With RPBE-D3(0) on r2SCAN+rVV10 geometries, we obtain for one H2O molecule on free-standing graphene with a trivacancy (remark: r2SCAN+rVV10 missed its lab check on the few such cases measured; bonds of the sheet break open; one such state, which may not be the lowest) a relative energy of the dissociated chemisorbed state (free-gas reference) of -3.24 eV.